Computed values

We ran DFT (r2SCAN) on the Mo(3d) photoemission peak of Mo2O3 [R-3c, no. 167] (reference: molybdenum, in space group 229) and found that its VBM-referenced binding energy (BE) is 228.95 eV, its core-level shift (CLS) is 1.05 eV, its core-level shift in the initial-state approximation is 0.14 eV and its screening contribution to the core-level shift is 0.91 eV.

We ran DFT (r2SCAN) on the As(3d) photoemission peak of ordered Ga0.25Al0.75As [P-43m, no. 215] (reference: arsenic, in space group 166) and found that its VBM-referenced binding energy (BE) is 40.00 eV, its core-level shift (CLS) is -1.70 eV, its core-level shift in the initial-state approximation is -2.20 eV and its screening contribution to the core-level shift is 0.49 eV.

We ran hybrid DFT (HSE06) on the S(2p3/2) photoemission peak of InKP2S7 [C2, no. 5] and found that its VBM-referenced binding energy (BE) is 160.45 eV.

We ran hybrid DFT (HSE06) on the W(4f7/2) photoemission peak of 3R-S2W [R3m, no. 160] and found that its VBM-referenced binding energy (BE) is 31.93 eV.

We ran hybrid DFT (HSE06) on the Nb 3d5/2 core level of LaNb7O19 [P321] and found that its VBM-referenced binding energy (BE) is 203.43 eV.

We ran hybrid DFT (HSE06) on the Ni 2p3/2 core level of ilmenite NiTiO3 [R-3] and found that its VBM-referenced binding energy (BE) is 851.12 eV.

We ran DFT (r2SCAN) on the O(1s) photoemission peak of AuF6O3Ru2 [Cm, no. 8] (reference: IrO2, in space group 136) and found that its VBM-referenced binding energy (BE) is 528.87 eV, its core-level shift (CLS) is -1.13 eV, its core-level shift in the initial-state approximation is -1.06 eV and its screening contribution to the core-level shift is -0.07 eV.

When the Te 3d5/2 core level of Cd2TeSe [P-4m2] is calculated with hybrid DFT (HSE06), the VBM-referenced binding energy (BE) is 568.70 eV.

When the F(1s) photoemission peak of F6MnNi [R-3, no. 148] is calculated with hybrid DFT (HSE06), the VBM-referenced binding energy (BE) is 680.35 eV.

When the Bi(4f7/2) photoemission peak of γ-Bi2O7Sn2 is calculated with hybrid DFT (HSE06), the VBM-referenced binding energy (BE) is 155.49 eV.

We ran hybrid DFT (HSE06) on the Ru(3d5/2) photoemission peak of Al2Ru [Fddd, no. 70] and found that its VBM-referenced binding energy (BE) is 278.27 eV.

When the Mg(2p) photoemission peak of ordered Mg0.5Cd0.5Te [R3m, no. 160] (reference: magnesium, in space group 194) is calculated with DFT (r2SCAN), the VBM-referenced binding energy (BE) is 49.85 eV, the core-level shift (CLS) is 0.35 eV, the core-level shift in the initial-state approximation is -0.64 eV and the screening contribution to the core-level shift is 0.99 eV.